Calculated properties

tetragonal AlZr4Si [I422, No. 97], (1 1 0) surface; RPBE; DFT-RPBE adsorption energy E_ad of molecularly adsorbed N2: -3.04 eV
cubic AlTa3 [Pm-3n, No. 223], (1 1 1) surface; DFT (r2SCAN); work function Φ: 3.96 eV
hexagonal IrRu [P-6m2, No. 187], (0001) surface; RPBE; adsorption energy of atomic nitrogen at the GGA-RPBE level: -0.62 eV
orthorhombic Cr5W3 [Amm2, No. 38]; DFT (r2SCAN); enthalpy of formation: 0.16 eV atom⁻¹
BaGaN [Cmcm]; DFT (r2SCAN); cell volume per atom: 22.7 Å³/atom
beta-Al3Dy; DFT (r2SCAN); shear modulus: 67 GPa; modulus of elasticity: 158 GPa
tetragonal Sc10C3Bi4 [I4/mmm, No. 139]; DFT (r2SCAN); elongation of the equilibrium crystal shape: 1; flatness of the equilibrium crystal shape: 2.04; surface area fraction of the dominant form on the equilibrium crystal shape: 51 %; mean surface energy of the equilibrium morphology: 0.757 J/m²; formation energy at a particle size of 5 nm: -0.646 eV atom⁻¹; equilibrium morphology sphericity: 0.79
BaCaS2 [P4/mmm]; DFT (r2SCAN); net magnetic moment μ: 0.00 μB/atom
Fe6Si2B [P-62m]; DFT-PBEsol; cell volume per atom: 10.4 Å³/atom
monoclinic AgRh24Co23As24 [Pm, No. 6]; DFT (r2SCAN); bulk modulus B: 197 GPa
Pt3Sn2 [Cmcm]; DFT (r2SCAN); cell volume per atom: 18.9 Å³/atom
BaSm2Te4 [Pnma], (201) surface; DFT (r2SCAN) (remark: perhaps lowered by a distortion); surface energy σ: 0.55 J/m²